At the r²SCAN level, NaRaH3 [Pm-3m, no. 221] shows a splitting of the top two valence bands of 1.12 eV.

At the r²SCAN level, Ga8O5(BO4)(BO3)3 [Cm] shows a splitting of the top two valence bands of 0.48 eV.

According to r²SCAN+rVV10, C12H20Cl2ORuS [P-1, no. 2] has a splitting of the top two valence bands of 0.03 eV.

At the r²SCAN level, CoSb2-type IrN2 shows a splitting of the top two valence bands of 0.00 eV.

At the r²SCAN+rVV10 level, C29H33BNO2P [P1] shows a splitting of the top two valence bands of 0.05 eV.

At the r²SCAN level, ZnTiSiO5 [Cc] shows a splitting of the top two valence bands of 0.00 eV.

At the r²SCAN+rVV10 level, TlICl2 [P63/mmc, no. 194] shows a splitting of the top two valence bands of 0.00 eV.

According to r²SCAN, Hf2FePtSb2 [I-42d] has a splitting of the top two valence bands of 0.00 eV.